Computed values

DD-PBE0 on HSE06 geometries gives a nearest-neighbor Sr_{Zr}–Ta_{Zr} pair in m-zirconium oxide (charge -2, spin 1/2, about C1 symmetry, nucleus: Zr with 7 O at 2.06 to 2.27 Å, 3.42 Å from the atom with the most spin) (remark: hardly checked against measurements for such a metal; the isotropic part lacks core polarization) an axial ⁹¹Zr hyperfine coupling b (A∥ = a + 2b) of 0.53 MHz.